At the r2SCAN on r2SCAN+rVV10 geometries level, an O atom (in CO; bonded to C; one of 2 alike) of the adsorbed product of the step Co(C5H5)(CO)* → Co(C5H5)* + CO* (earlier: CoCp(CO)2 dissociates at its bond to CO) on clean (0001) surface of ruthenium (at a coverage of 0.99/nm²) (remark: not fully relaxed in its magnetic state; may be in another magnetic state; the product may have lower forms) shows a Bader charge of O (ground state) of -1.15 e, a Bader charge of O (with the core hole, counting its charge) of -0.73 e and an adsorbate's gain of Bader electrons with the core hole (which overstates the charge transfer) of 0.99.

According to r2SCAN, an O atom (bonded to 3 In and 1 Zn; 2.60 Å from the defect) at interstitial H (charge +1; as a hydroxyl; nearest metals Zn at 2.3 Å, In at 2.5 Å, Zn at 2.6 Å, In at 2.6 Å and In at 2.8 Å) in amorphous indium gallium zinc oxide with an atomic ratio of In:Ga:Zn = 2:2:1 (remark: not checked against measurements; a learned potential made the glass; without the cell's charged background, about 0.2 eV higher per unit of positive charge; with the core hole its sign may differ) has an initial-state O 1s binding-energy shift (relative to its element's mean in the defect-free film) of -0.47 eV and an initial-state O 1s binding-energy shift (relative to the same atom without the defect) of -0.05 eV.

At the RPBE//r2SCAN+rVV10 level, the etch step (*O)3Si(SH) + HF(g) + H2O(g) → (*O)2SiF(SH) + *OH + H2O(g) (HF breaking the Si-O back bond, with H2O as the proton's relay) on α-cristobalite SiO2(101) with 4.9 single silanols per nm² (1.63 nm² cell) (remark: r2SCAN+rVV10 missed its lab check on barriers) shows an activation barrier (from the adsorbed state) of 1.66 eV, a transition-state energy (relative to the separated reactants) of 0.88 eV and a reverse barrier (from the adsorbed products) of 0.06 eV.

At the r2SCAN+rVV10 level, the reaction SiHCl3(g) → SiHCl2* + Cl* (dissociative adsorption; SiHCl2 goes to the Ge adatom and Cl to the Ge rest atom) at an adatom and the nearest rest atom (bare Ge and bare Ge) on clean Ge(111)-2×2 with adatoms (1.66 nm² cell) shows a Si-Ge distance at the transition state (a bond that the reaction forms) of 2.71 Å, a Cl-Ge distance at the transition state (a bond that the reaction forms) of 2.77 Å, a Si-Cl distance at the transition state (a bond that the reaction breaks) of 2.26 Å and a lower bound on the transition state's imaginary frequency of 158 cm-1.

According to r2SCAN with HSE06 band edges, a nitrogen substitutional on phosphorus in zincblende BP has an only stable charge of 0.00 e.

At the PBEsol ΔSCF on r2SCAN+rVV10 geometries level, an N atom (bonded to 2 C and Sn, and to Mo of the surface; one of 2 alike) of intact adsorbed Sn(NMe2)4 on clean (110) surface of molybdenum (at a coverage of 0.89/nm²) (remark: not checked against measurements; at best metastable, as a reacted form is lower) shows a core-level N 1s binding-energy shift (relative to N bonded to 2 C and Sn in gaseous Sn(NMe2)4, after adding the adsorbate-free surface's work function) of -0.59 eV.

According to r2SCAN, the fcc rhodium (111) junction with a 3-atomic-plane Ta-terminated rock-salt TaN(111) liner (layers named in order from the bottom, domain matching 4:3:4 in surface cells, strain within 0.1%, close-packed rows offset in azimuth by 30° then 30° relative to the preceding layer, one lead twinned relative to the other) (remark: an idealized interface) has an interlayer spacing (between the lower Rh and the TaN) of 2.16 Å, a shortest Rh-N distance (between the lower Rh and the TaN) of 3.51 Å and a shortest Rh-Ta distance (between the lower Rh and the TaN) of 2.41 Å.

At the HSE06 level, a zinc substitutional on silicon in 4H-SiC (2b site, CN = 4 (C), d_avg = 1.89 Å) (remark: a charge may not be stable) shows a zero phonon line (electron capture at charge -1) of 1.90 eV, a relaxation energy (electron capture at charge -1) of 0.34 eV, a mean phonon energy (electron capture at charge -1) of 78 meV, a lower bound on the Huang Rhys factor (electron capture at charge -1) of 4.4, a classical barrier to nonradiative capture (electron capture at charge -1) of 1.79 eV and an emission peak if radiative (electron capture at charge -1) of 1.56 eV.

According to PBEsol, perovskite SrTiO3 with 7 Sr replaced by Ca in a supercell of 8 formula units (one quasi-random cell, stress-free, space group Pm) (remark: not checked against measurements) has a lowest zone-center optical phonon (40-atom cell, no LO-TO splitting) of 50 cm-1 and a highest zone-center optical phonon (40-atom cell, no LO-TO splitting) of 801 cm-1.

According to ωB97M-V//r2SCAN+rVV10, atomic Cl adsorbed on bare GaP(110) (coverage 0.80 per nm²) (remark: the same calculation in r2SCAN+rVV10 missed its lab check) has an adsorption energy (negative if bound) of -2.32 eV and an adsorption energy (against half a free Cl2 molecule) of -1.07 eV.

According to r2SCAN + Boltzmann transport with a constant mean free path, LuRuB2 [No. 62] (r2SCAN cell and atomic positions, with c > a > b) (remark: this method missed its lab check) has an apparent carrier density from the size of the mean Hall coefficient at 295 K of 1.57 ×10²² cm⁻³ and a Hall mobility at 295 K per nm of mean free path of 1.83 cm²/(V s).

At the LAK with a full core hole on r2SCAN geometries level, an O atom (neighbours Zn at 1.89 Å (which has 3 O), In at 2.18 Å (5 O), In at 2.27 Å (5 O), In at 2.27 Å (5 O); 2.61 Å from the defect) at an O vacancy (charge +2; the missing O was bonded to 2 In and 2 Zn; nearest metals Zn at 2.3 Å, In at 2.6 Å, Zn at 2.8 Å, In at 2.8 Å and Ga at 3.1 Å) in amorphous indium gallium zinc oxide with an atomic ratio of In:Ga:Zn = 5:1:3 (1 eV smearing, energy calibration from the experimental ZnO peak position) (remark: such values missed their lab check; a learned potential made the glass; includes a lasting rearrangement of the glass) shows an onset of the O K-edge absorption (where the cross-section reaches 0.25 Mb) of 531.88 eV, a centroid of the O K-edge absorption (over 528 to 548 eV) of 538.05 eV, a peak energy of the O K-edge absorption (1st of 3 peaks) of 533.2 eV, a peak energy of the O K-edge absorption (2nd of 3 peaks) of 536.2 eV and a peak energy of the O K-edge absorption (3rd of 3 peaks) of 539.9 eV.